Crystal; Symmetry; Theory; Volume [A^3/atom]
Mg₆GaGe₂; Immm, no. 71; r2SCAN+rVV10; 22